Calculated properties

formula	space group	case	theory	remark	mass-weighted displacement ΔQ between the charge states (-2/-3) [amu^½ Å]	largest displacement of an atom between the charge states (-2/-3) [Å]
monoclinic hafnium oxide	P2$_1$/c	Ta$_{\mathrm{i}}$ defect, net spin 1 μB at charge -2 and 0 μB at charge -3	r2SCAN meta-GGA	one charge is never the lowest (negative U); one charge would lose its carrier to a band	5.63	0.33